| compound | space group | functional | volume [Å³/atom] |
|---|---|---|---|
| monoclinic Ba₂GeTe₄ | P2₁/m | HSE06 hybrid DFT | 38.8 |